First-principles data

C4H9N7 in P21/m, monoclinic by r2SCAN+SOC -> r2SCAN gap with the coupling 5.38 eV
InAlTe3 in P21/c, monoclinic by r2SCAN+SOC -> r2SCAN gap with the coupling 0.82 eV
C9H15NO8 in P21 by r2SCAN+SOC -> r2SCAN gap with the coupling 3.42 eV
RbBa2IO6 in R-3 by r2SCAN+SOC -> r2SCAN gap with the coupling 3.55 eV
CsCuAl2Br8 in P-3, trigonal by r2SCAN+SOC -> r2SCAN gap with the coupling 2.57 eV
C18H20N8NiO2 in P-1 by r2SCAN+SOC -> r2SCAN gap with the coupling 2.01 eV
C13H19NO3 in P21, monoclinic by r2SCAN+SOC -> r2SCAN gap with the coupling 3.57 eV
C4H8O2S2 in P21/c, monoclinic by r2SCAN+SOC -> r2SCAN gap with the coupling 4.64 eV
BiAlS3 in Ama2, orthorhombic by r2SCAN+SOC -> r2SCAN gap with the coupling 1.69 eV
C8H9BF5NS in P-1, triclinic by r2SCAN+SOC -> r2SCAN gap with the coupling 3.81 eV
CaAgP in P21/m, monoclinic by r2SCAN+SOC -> r2SCAN gap with the coupling 0.27 eV
HfSbH in P-6m2, hexagonal by r2SCAN+SOC -> r2SCAN gap with the coupling 0.00 eV